Computed values

[PBE0-D3(BJ)//ωB97X-D3(BJ)] gas-phase dissociative ionization e⁻ + SiMe(NMe2)2 → Si(NMe2)2 + CH3⁺ + 2 e⁻ (remark: not checked against measurements): thermodynamic threshold (T = 0 K) = 11.86 eV
[r2SCAN+rVV10] anatase TiO2 co-doped with 1 La on Ti and 1 F on O sites per 8 formula units, lowest in energy of the arrangements tried, cell shape and volume relaxed (remark: this method missed its lab check; the rutile cell is partly reconstructed; these methods wrongly put other TiO2 phases below rutile): energy relative to rutile = -46.0 meV per formula unit
[r2SCAN-D4//ωB97X-D3(BJ)] the gas-phase dissociative electron attachment e⁻ + c-C4F7 → C4F6 (SMILES FC1(F)[C]C(F)(F)C1(F)F) + F⁻, parent molecule: heptafluorocyclobutyl radical (remark: not checked against measurements): thermodynamic threshold (T = 0 K) = 1.90 eV
[LAK on r2SCAN geometries] GaN (space group P6_3mc) doped with 6.1×10²⁰ cm⁻³ of Ge replacing 1.39% of the Ga atoms, periodically repeated neutral dopants, lattice constants fixed at the undoped r2SCAN values, no SOC (remark: not checked against measurements): Fermi level position above the CBM = 0.925 eV